First-principles data

barium titanium tin oxide Ba₂TiSnO₆ (space group P4/mmm, #123) by LDA → directionally averaged hole effective mass (harmonic mean) 1.270 m₀
ordered Bi₂S₁.₅Te₁.₅, two-dimensional crystal, +3% uniaxial strain in its plane, at right angles to a shortest lattice vector, other dimensions held by LDA → directionally averaged hole effective mass (harmonic mean) 0.566 m₀
BaNCTeCl (space group P21/m) by mBJ (remark: doubtful) → directionally averaged hole effective mass (harmonic mean) 2.056 m₀
PbTaAsO₆ (space group P312, #149) by PBE → directionally averaged hole effective mass (harmonic mean) 0.615 m₀, G_H 42.77 GPa, Hill Young's modulus E_H 112.5 GPa, second-order elastic constant C11 224.7 GPa, second-order elastic constant C12 118.1 GPa
SnSi2C3 (space group Cm) by WC → directionally averaged hole effective mass (harmonic mean) 0.444 m₀
Sb₂AsClI₂ (space group Pmc2₁, #26) by LDA → directionally averaged hole effective mass (harmonic mean) 0.877 m₀
HInO2 (space group Pa-3) by PBEsol (remark: doubtful) → directionally averaged hole effective mass (harmonic mean) 1.769 m₀
ordered W₀.₂₅Mo₀.₇₅Te₂ (space group P6̄m2, #187) by rev-vdW-DF2 (remark: doubtful) → directionally averaged hole effective mass (harmonic mean) 1.655 m₀
anti-CdCl2-type cesium monoxide, -3.6% biaxial strain in the (0001) plane by PBE (remark: doubtful) → directionally averaged hole effective mass (harmonic mean) 2.479 m₀
ZnSnO₃ (zinc metastannate) (space group R32, #155), at 7.5 GPa by r2SCAN → directionally averaged hole effective mass (harmonic mean) 1.650 m₀
CaTiO3 (space group Amm2) by PBE → directionally averaged hole effective mass (harmonic mean) 1.320 m₀
ordered Ga₀.₄Al₀.₆Sb (space group Cm, #8), -4.5% biaxial strain in the (001) plane by PBEsol+D3 → directionally averaged hole effective mass (harmonic mean) 0.119 m₀
lutetium gallium scandium oxide Lu₂GaScO₆ (space group P6̄m2, #187), +3% uniaxial strain along [1-100] by LDA → directionally averaged hole effective mass (harmonic mean) 1.342 m₀, strain-induced change in total energy 6.029 meV atom⁻¹, uniaxial stress (+ tensile, − compressive) 5.478 GPa
zinc blende gallium(III) nitride, +3% biaxial strain in the (110) plane by PBE → directionally averaged hole effective mass (harmonic mean) 0.321 m₀ [experiment: unstrained GaN (wurtzite, P63mc): hole mass 0.8 m_e (approximate)]
ordered Mg₀.₅Zn₀.₅I₂ (space group P2/m, #10) by PBE+D3(BJ) → directionally averaged hole effective mass (harmonic mean) 0.656 m₀, G_H 10.45 GPa, Hill Young's modulus E_H 26.54 GPa, Poisson's ratio ν_H in the Hill approximation 0.270
Al2InN3 (space group P-3m1), +2% biaxial strain in the (0001) plane, other dimensions held by LDA → directionally averaged hole effective mass (harmonic mean) 0.782 m₀